Within rev-vdW-DF2, the CH3OH* → CH2OH* + H* step on an Ru(0001) slab with 1.9 chd per nm² already adsorbed (1.59 nm² cell, chd: 1,3-cyclohexadiene) (remark: not checked against measurements) is found to have an energy change of the surface reaction, each species adsorbed on its own of -0.14 eV.
Within RPBE//rev-vdW-DF2, the reaction SiHC(CH3)(NCH3)2* → Me-amd* + SiH* on Co(0001) (Me-amd: N,N'-dimethylacetamidinate) (remark: not checked against measurements) is found to have an energy change of the surface reaction, each species adsorbed on its own of -1.93 eV.
the reaction CH* → C* + H* on Al/Cu-terminated θ-CuAl2(101) was studied in rev-vdW-DF2 (remark: not checked against measurements; the surface itself rearranges), where its energy change of the surface reaction, each species adsorbed on its own equals 0.30 eV.
Within rev-vdW-DF2, Mo(NH3)P(PF3)_ads → Mo(NH3)P_ads + PF3_ads on Mo2N(001) (β phase, Mo/N surface termination) (remark: this method puts whole depositions too far uphill) is found to have an energy change of the surface reaction, each species adsorbed on its own of 0.18 eV.